Task: estimate the HSE06 + SOC result for mobile electrons in TaNb3V4O20 (space group No. 6).
Answer: Seebeck coefficient at 900 K (doping 1e+18 per cm³) -666 μV/K, Seebeck coefficient at 900 K (doping 1e+19 per cm³) -468 μV/K, Seebeck coefficient at 900 K (doping 1e+20 per cm³) -275 μV/K and Seebeck coefficient at 900 K (doping 1e+21 per cm³) -109 μV/K